DFT results

When monoclinic Sn<sub>2</sub>Ge<sub>2</sub>O<sub>7</sub> (C2) is calculated with HSE06, the n-type Fermi surface complexity factor N<sub>v</sub>*K* from HSE06 is 1.1, the minimum eigenvalue of the electron effective mass tensor at the HSE06 level is 0.74 m_e, the HSE06 electron effective mass along the heaviest direction is 1.71 m_e, the minimum vertical separation between the two lowest conduction bands near the CBM (HSE06) is 2.08 eV, the assured electron complexity factor (HSE06) is 1.1 and the assured electron density-of-states effective mass (HSE06) is 1.22 m_e.